First-principles data

Crystal & System & Theory & Remark & Molecular adsorption energy (negative if bound) [eV] \\
\hline
clean copper (111) surface & Hf(NO3)4 adsorbed on a full inhibitor layer of acetic acid (bound by AcOH → C2H3O2* + ½ H2; 6.7 per nm²), less one molecule per cell,, surface cell area 1.48 nm² & optB88-vdW//r²SCAN+rVV10 & not checked against measurements & -0.95 \\
a-Al₂O₃ with a surface OH coverage of 7.2 per nm² & Mo(CO)6 adsorbed on a full inhibitor layer of 1,3-dimethylimidazol-2-ylidene (bound by IMe → IMe*; 0.9 per nm²), surface cell area 1.11 nm² & rev-vdW-DF2//r²SCAN+rVV10 & not checked against measurements; one patch of a glass that a learned potential made; the slab has a lower form & -0.68 \\
a-SiO₂ with a surface OH coverage of 4.1 per nm² & Mo(CO)6 adsorbed on a full inhibitor layer of (dimethylamino)trimethylsilane (bound by SiMe3(NMe2) + H* → SiC3H9* + C2H7N; 2.8 per nm²), surface cell area 1.45 nm² & r²SCAN+rVV10 & not checked against measurements; one patch of a glass that a learned potential made; the slab has a lower form & -0.55 \\
β-Si₃N₄(0001) surface with OH and NH densities of 6.0 and 6.0 nm⁻², respectively & MoO2Cl2 adsorbed on a full inhibitor layer of bis(dimethylamino)dimethylsilane (bound by SiMe2(NMe2)2 + H* → SiC4H12N* + C2H7N; 2.0 per nm²), surface cell area 1.50 nm² & optB88-vdW//r²SCAN+rVV10 & not checked against measurements; the slab has a lower form & -0.67 \\
clean ruthenium (0001) surface & bis(cyclopentadienyl)dimethylhafnium adsorbed on a full inhibitor layer of pyridine (bound by pyridine → pyridine*; 2.5 per nm²), less one molecule per cell,, surface cell area 1.57 nm² & r²SCAN+rVV10 & not checked against measurements & -1.62 \\
a-HfO₂ with a surface OH coverage of 6.7 per nm² & tetrakis(tert-butoxo)hafnium adsorbed on a full inhibitor layer of acetylacetone (enol) (bound by Hacac + OH* → C5H7O2* + H2O; 3.3 per nm²), less one molecule per cell,, surface cell area 1.19 nm² & r²SCAN+rVV10 & not checked against measurements; crowded by its periodic images; one patch of a glass that a learned potential made & -0.92 \\
clean molybdenum (110) surface & H2O adsorbed on a full inhibitor layer of 3-hexyne (bound by hexyne → C6H9* + ½ H2; 3.3 per nm²), surface cell area 1.54 nm² & rev-vdW-DF2//r²SCAN+rVV10 & r2SCAN+rVV10 missed its lab check on layers' densities and losses & -0.40 \\
clean tungsten (110) surface & CF3COOH adsorbed, surface cell area 1.13 nm² & rev-vdW-DF2//r²SCAN+rVV10 & this method missed its lab check on desorption & -2.15 \\
pristine TiN(100) & SiH2I2 adsorbed, surface cell area 1.16 nm² & RPBE//r²SCAN+rVV10 & not checked against measurements & -1.10 \\
clean cobalt (0001) surface & Hf(NO3)4 adsorbed, surface cell area 0.84 nm² & RPBE//r²SCAN+rVV10 & not checked against measurements; a lower, reacted state exists & 0.20 \\